Computed values

## HfW2(111) [Fd-3m] grown on tantalum(111) [Im-3m]
r2SCAN+rVV10 results
work of separation: 6.04 J/m²
shortest distance across: 2.64 Å
contact potential: 1.14 eV

## Y3TaO7(110) [C2221] grown on hafnium diselenide (0001) [P-3m1]
r2SCAN+rVV10 results
work of separation: 0.68 J/m²
shortest distance across: 2.01 Å
interface dipole: -0.66 eV

## nickel(111) [Fm-3m] grown on SrZn2P2(0001) [P-3m1]
r2SCAN+rVV10 results
remark: this method failed a lab check: work of separation
work of separation: 2.18 J/m²

## indium nitride (10-10) [P63mc] grown on gallium nitride (11-20) [P63mc]
r2SCAN+rVV10 results
work of separation: 1.97 J/m²
shortest distance across: 1.54 Å
interface dipole: -0.07 eV

## P-4m2 AlInP2(112) [zincblende (110)] on P-3m1 SnSe2(0001)
r2SCAN+rVV10 results
work of separation: 0.29 J/m²
shortest distance across: 2.25 Å
interface dipole: -0.50 eV

## antimony trisulfide (100) [Pnma] grown on YNiSb(110) [F-43m]
r2SCAN+rVV10 results
work of separation: 1.35 J/m²
shortest distance across: 2.16 Å
interface dipole: 1.12 eV

## niobium(110)/lithium tantalate (10−10) stack
r2SCAN+rVV10 results
remark: this method failed a lab check: a work of adhesion's change between two substrates
work of separation: 2.07 J/m²
work of adhesion (at most twice the metal's surface energy): 2.07 J/m²
contact angle: 100 degrees

## copper aluminum diselenide (110) [I-42d] grown on AlGaAs2(112) [P-4m2] [zincblende (110)], coincidence cell 3
r2SCAN+rVV10 results
work of separation: 1.43 J/m²
shortest distance across: 2.34 Å
interface dipole: 0.13 eV

## P4/mmm FePt(100) on Pnma ThS2(001)
r2SCAN+rVV10 results
remark: this method failed a lab check: work of separation
work of separation: 2.14 J/m²

## BaNb4O6(001) [P4/mmm] grown on LaGa2(10-12) [P6/mmm]
r2SCAN+rVV10 results
work of separation: 2.20 J/m²
shortest distance across: 2.42 Å
contact potential: 0.85 eV

## lanthanum(111) [Fm-3m] grown on cesium hexachlorostannate (111) [Fm-3m]
r2SCAN+rVV10 results
remark: this method failed a lab check: work of separation
work of separation: 2.00 J/m²

## Pm-3m SrTiO3(110) on Ia-3 Dy2O3(110)
r2SCAN+rVV10 results
work of separation: 1.37 J/m²
shortest distance across: 2.18 Å
interface dipole: 1.84 eV

## Ta2AlC(0001) [P63/mmc] grown on vanadium pentoxide (001) [P21/m]
r2SCAN+rVV10 results
remark: this method failed a lab check: work of separation
work of separation: 4.03 J/m²

## P6/mmm SrAg5(10-10) on P21212 As2SO6(001)
r2SCAN+rVV10 results
remark: this method failed a lab check: work of separation
work of separation: 1.11 J/m²

## ruthenium dioxide (100) [P42/mnm] grown on molybdenum ditelluride (001) [P21/m]
r2SCAN+rVV10 results
work of separation: 0.40 J/m²
shortest distance across: 2.85 Å
contact potential: 1.02 eV

## molybdenum disulfide (0001) [P63/mmc] grown on ceria(111) [Fm-3m]
r2SCAN+rVV10 results
work of separation: 0.36 J/m²
shortest distance across: 2.95 Å
interface dipole: 0.06 eV